{"compound": "Mg2CdHgTeSe3", "space_group": "P1", "method": "r²SCAN", "directionally averaged hole effective mass (harmonic mean) [m0]": 0.355, "Hill shear modulus [GPa]": 15.39, "E_Hill [GPa]": 41.60, "ΔH_mix relative to Mg2CdHgTe4 (I-4) and Mg2CdHgSe4 (I-4) [meV/atom]": 7.805, "Voigt-Reuss-Hill Poisson ratio ν_VRH": 0.352, "longitudinal wave velocity of the polycrystalline aggregate [km s⁻¹]": 3.615}
{"compound": "Pb3Se2Br2", "space_group": "P-1", "method": "optPBE-vdW", "directionally averaged hole effective mass (harmonic mean) [m0]": 0.416}
{"compound": "Al2Ga4SeS5", "space_group": "Cm", "method": "r2SCAN+D3(BJ)", "directionally averaged hole effective mass (harmonic mean) [m0]": 0.501}
{"compound": "WMoSeTe3", "space_group": "Pmn21", "method": "r2SCAN+rVV10", "directionally averaged hole effective mass (harmonic mean) [m0]": 1.462}
{"compound": "Mg2AgGaSe3S", "space_group": "Cm", "method": "PBEsol", "directionally averaged hole effective mass (harmonic mean) [m0]": 0.478, "maximum phonon frequency at Γ (simulation cell) [cm-1]": 336.2, "median photon energy of the optical transitions [eV]": 5.417, "ΔH_mix relative to Mg2AgGaS4 (I-42m) and Mg2AgGaSe4 (I-42m) [meV/atom]": 2.887}
{"compound": "Cs2GeBrCl4I", "space_group": "I4mm", "method": "HSE06", "directionally averaged hole effective mass (harmonic mean) [m0]": 1.301, "ΔH_mix relative to Cs2GeCl5I (I4mm) and Cs2GeBr5I (I4mm) [meV/atom]": 1.470}
{"compound": "CsAlTe2", "space_group": "I4/mcm", "method": "vdW-DF3-opt2", "directionally averaged hole effective mass (harmonic mean) [m0]": 0.564}
{"compound": "In2Se5", "space_group": "I4/m", "method": "PBEsol", "directionally averaged hole effective mass (harmonic mean) [m0]": 0.510, "Hill shear modulus [GPa]": 16.55, "E_Hill [GPa]": 40.25, "stiffness matrix element C11 [GPa]": 49.70, "stiffness matrix element C12 [GPa]": -0.30}
{"compound": "Zn3Cd2HgTe6", "space_group": "Cm", "method": "PBEsol", "directionally averaged hole effective mass (harmonic mean) [m0]": 0.151}
{"compound": "BaSrCrNbO6", "space_group": "F-43m", "method": "r²SCAN", "remark": "not the ground state; doubtful", "directionally averaged hole effective mass (harmonic mean) [m0]": 2.701}
{"compound": "In6Ga6As11P", "space_group": "Amm2", "method": "r²SCAN", "directionally averaged hole effective mass (harmonic mean) [m0]": 0.112, "Hill shear modulus [GPa]": 25.66, "E_Hill [GPa]": 67.31, "ΔH_mix relative to InGaP2 (Cmmm) and InGaAs2 (Cmmm) [meV/atom]": 1.644, "Voigt-Reuss-Hill Poisson ratio ν_VRH": 0.312, "calculated Vickers hardness (empirical relation) [GPa]": 3.874}
{"compound": "Ga3AlBAs5", "space_group": "Cm", "method": "PBEsol", "directionally averaged hole effective mass (harmonic mean) [m0]": 0.131, "Hill shear modulus [GPa]": 49.17, "E_Hill [GPa]": 122.0, "Voigt-Reuss-Hill Poisson ratio ν_VRH": 0.241, "calculated Vickers hardness (empirical relation) [GPa]": 7.425}
{"compound": "half-Heusler TiIrAs", "space_group": "F-43m", "method": "PBEsol", "directionally averaged hole effective mass (harmonic mean) [m0]": 0.419, "Hill shear modulus [GPa]": 66.34, "E_Hill [GPa]": 177.9, "stiffness matrix element C11 [GPa]": 251.5, "stiffness matrix element C12 [GPa]": 154.2}
{"compound": "MgAg2SiS4", "space_group": "I-42m", "method": "r2SCAN+D4", "directionally averaged hole effective mass (harmonic mean) [m0]": 1.157}
{"compound": "Ba3Sr3S2Te2Se2", "space_group": "P2/m", "method": "PBEsol+D3(BJ)", "directionally averaged hole effective mass (harmonic mean) [m0]": 0.374, "ΔH_mix relative to Ba3STeSe (P2/m) and Sr3STeSe (P2/m) [meV/atom]": 40.05}
{"compound": "SnSSe", "space_group": "P63mc", "system": "ultrathin sheet, 3-layer stack", "method": "r2SCAN+D3(BJ)", "directionally averaged hole effective mass (harmonic mean) [m0]": 0.422}
{"compound": "CaAgAuSiS4", "space_group": "C2", "method": "SCAN+rVV10", "directionally averaged hole effective mass (harmonic mean) [m0]": 0.445, "median photon energy of the optical transitions [eV]": 5.870}
{"compound": "CsNa2TaS4", "space_group": "I-42m", "method": "PBEsol", "remark": "doubtful", "directionally averaged hole effective mass (harmonic mean) [m0]": 1.452}
{"compound": "HfTiSnS6", "space_group": "R3", "system": "ultrathin sheet, 2-layer stack", "method": "r2SCAN+D3(BJ)", "directionally averaged hole effective mass (harmonic mean) [m0]": 0.305}
{"compound": "Fr4Mg2SeS3", "space_group": "Cm", "method": "MS-PBEl", "directionally averaged hole effective mass (harmonic mean) [m0]": 1.685, "ΔH_mix relative to Fr2MgS2 (Ibam) and Fr2MgSe2 (Ibam) [meV/atom]": 1.021}
{"compound": "AuRhO2", "space_group": "P63/mmc", "method": "r2SCAN+D3(BJ)", "directionally averaged hole effective mass (harmonic mean) [m0]": 4.076}
{"compound": "Mg2Al3GaTe8", "space_group": "C2", "method": "PBEsol", "directionally averaged hole effective mass (harmonic mean) [m0]": 0.344, "ΔH_mix relative to MgGa2Te4 (I-4) and MgAl2Te4 (I-4) [meV/atom]": 1.363}
{"compound": "RbKBi2O4", "space_group": "C2", "method": "LDA", "directionally averaged hole effective mass (harmonic mean) [m0]": 1.560}
{"compound": "BiInTeS2", "space_group": "Pm", "method": "SCAN+rVV10", "remark": "doubtful", "directionally averaged hole effective mass (harmonic mean) [m0]": 0.533}
{"compound": "Zr4SeS7", "space_group": "R3m", "method": "HSE06", "directionally averaged hole effective mass (harmonic mean) [m0]": 0.578, "ΔH_mix relative to ZrS2 (Fd-3m) and ZrSe2 (Fd-3m) [meV/atom]": 0.622}
{"compound": "MgZn3Ge2Si2O12", "space_group": "P1", "method": "PBEsol", "remark": "doubtful", "directionally averaged hole effective mass (harmonic mean) [m0]": 3.100}
{"compound": "KTlHgSnTe4", "space_group": "I222", "method": "r²SCAN", "directionally averaged hole effective mass (harmonic mean) [m0]": 0.750, "Hill shear modulus [GPa]": 11.63, "E_Hill [GPa]": 29.37, "ΔH_mix relative to Tl2HgSnTe4 (I-42m) and K2HgSnTe4 (I-42m) [meV/atom]": -4.298, "Voigt-Reuss-Hill Poisson ratio ν_VRH": 0.262, "longitudinal wave velocity of the polycrystalline aggregate [km s⁻¹]": 2.361}
{"compound": "HfTi3Se8", "space_group": "P1", "method": "MS0", "directionally averaged hole effective mass (harmonic mean) [m0]": 0.287}
{"compound": "CsHgBrICl", "space_group": "P21/m", "method": "r²SCAN", "directionally averaged hole effective mass (harmonic mean) [m0]": 1.577}
{"compound": "Sr6As2PAt3", "space_group": "C2/m", "method": "HSE06", "directionally averaged hole effective mass (harmonic mean) [m0]": 0.611, "ΔH_mix relative to Sr2PAt (R-3m) and Sr2AsAt (R-3m) [meV/atom]": 0.470}
{"compound": "Ba2SrCaSeS3", "space_group": "Pm", "method": "r2SCAN-L", "directionally averaged hole effective mass (harmonic mean) [m0]": 0.662}
{"compound": "Sr2TeSeV4O16", "space_group": "C2/m", "method": "r2SCAN+rVV10", "remark": "doubtful", "directionally averaged hole effective mass (harmonic mean) [m0]": 2.174}